First-principles data

Compound; Space group; Method; Result; measured
Y2RhHg; Fm-3m; DFT-PBEsol; E_form -0.6 eV atom⁻¹; -
TiTeSe; P2/m; DFT-r2SCAN; "density ρ 5.38 g/cm3; formation energy with respect to competing phases 15 meV/atom; cohesive energy (E_coh) 4.22 eV atom⁻¹; DOS at E_F 0.28 per eV per atom"; TiTeSe (CdI2 type, P-3m1): density = 5.79 g/cm³ (X-ray diffraction)